Calculated properties

Q: What does PBEsol+D3(BJ) give for Au₃CuAg₂ [C2/m] (uniaxial [010] strain of -1.5%)?
A: The density of states within about 0.2 eV of the Fermi level is 0.260 states/eV per atom.

Task: estimate the PBEsol+DMFT result for TiCo₂Al₂ [I4/mmm].
Answer: largest lasting moment of a d shell in the paramagnet 0.569 μB, largest instantaneous moment of a d shell 1.659 μB and mass enhancement of the quasiparticles 1.902

Task: estimate the ωB97X result for NaMgBN₂ [I4̄m2] (uniaxial [001] strain of -2.25%).
Answer: calculated smallest direct gap 8.551 eV

Q: What does PET-OMat-S (machine-learned potential) give for MgLaZn₂Ga [I4̄m2]?
A: The lowest optical phonon at the zone centre (negative if imaginary) is 82.55 cm⁻¹.

Task: estimate the MACE-MPA-0 (machine-learned potential) result for BaSrB2O5 [P1].
Answer: bulk modulus 65 GPa

Q: What does GGA-PBEsol give for ordered SrSe₀.₅Te₀.₅ [R3̄m]?
A: The volume is 33 Å³/atom.

Task: estimate the MACE-MPA-0 (machine-learned potential) result for YScZn₆ [P4/mmm].
Answer: formation energy -0.3 eV/atom

Q: What does LDA give for Sn₃HgS₄ [Cmmm]?
A: The calculated band gap is 0.0 eV.